First-principles data

atomic H adsorbed on Si(111), with one CH3 on each top Si atom, adsorbate loading of 0.87 per nm²; r2SCAN+rVV10 (remark: the gap nearly closes, so it's sensitive to the cell and method; at best metastable, as a reacted form is lower in r2SCAN+rVV10; a bond of the surface opens); shortest bond length between an H atom of the adsorbate and an Si atom of the surface 1.58 Å